DFT results

formula; symmetry; functional; energy of formation [eV/atom]
Ba4IrO6; No. 167; r²SCAN; -2.4
CsSbTe2; No. 160; r2SCAN+rVV10; -0.6
TlBiS2 (thallium bismuth sulfide); No. 227; r²SCAN; -0.5
MgTiPt2; I4/mmm; r²SCAN; -0.9
Mn8PdSi15O40; No. 2; r2SCAN+U; -2.7
CuInHfS4; Imma; r2SCAN+rVV10; -1.1
NaMoSeS; No. 2; r2SCAN+rVV10; -1.0
Na4Mg4GaAl3H24; No. 163; r²SCAN; -0.2
HfPt5Al; No. 123; r²SCAN; -0.9
Li2CdSiSe4; No. 62; r²SCAN; -0.9
LiSc4Zn5; No. 12; r²SCAN; -0.3
Li15Au17; No. 225; r²SCAN; -0.5
ZrTi4MoO13; No. 12; r2SCAN+rVV10; -3.1
NaTi2N3; P-3m1; r²SCAN; -1.5
Ag3TiTaS6; No. 143; r2SCAN+rVV10; -0.7
Mo2P2O7; No. 15; r2SCAN+U; -2.1
Cu5AuGa2Al4O12; No. 10; r²SCAN; -2.0
Ni2Au3Zn2Ga; No. 129; r²SCAN; -0.2
PtIn; No. 221; r²SCAN; -0.5
α-cuprous aluminum tetrachloride; -; r2SCAN+rVV10; -1.4
Zr3Co4Si4; I4/mmm; r²SCAN; -0.8
NaAl2TaN4; No. 164; r2SCAN+rVV10; -1.3
RhIrSb; Pnma; r²SCAN; -0.1
CaAlSnN3; No. 31; HSE; -0.7
Mn4Fe10Si4Bi5; No. 65; r²SCAN; 0.1
Ir5Si4; No. 10; r²SCAN; -0.6
ScNb3Si4Se4; No. 99; r2SCAN+rVV10; -0.9
Y4GeTe3; No. 65; r²SCAN; -1.5
Bi2Sb2F15; No. 1; HSEsol; -2.4
Mg2Zn3TeS4; No. 160; r²SCAN; -1.1
Ta3Pd6Hg2; No. 71; r2SCAN+rVV10; -0.4
BaLaPdPt; No. 59; r2SCAN+rVV10; -0.9